orthorhombic CsLiHgS₂ in Cmme by r²SCAN+rVV10 → mean on site force constant (Cs) 24 N/m, mean on site force constant (Li) 41 N/m, mean on site force constant (Hg) 158 N/m, mean on site force constant (S) 102 N/m
LiNdP4O12 in C2/c by r2SCAN → mean on site force constant (Li) 70 N/m, mean on site force constant (Nd) 215 N/m, mean on site force constant (P) 1040 N/m, mean on site force constant (O) 391 N/m